Simulation summary

When YScO3 (R-3) is calculated with HSE06+D3, the theoretical lowest direct bandgap is 6.42 eV, the mass per unit volume is 4.77 g/cm^3 and the decomposition energy (negative if stable) is 58 meV atom⁻¹. In experiments on YScO3 (perovskite, Pnma), the density is 4.931 g/cm³ (from unit-cell volume).